Calculated properties

TiGeSiO<sub>6</sub> (space group P2, #3), [001] axis strained by -3.6%, remaining dimensions unchanged / mBJ / computed minimum direct band gap 5.300 eV
ordered Sn<sub>0.25</sub>Si<sub>0.75</sub>C (space group P-43m, #215), [111] axis strained by +1%, remaining dimensions unchanged / DFT (LDA) / computed minimum direct band gap 1.714 eV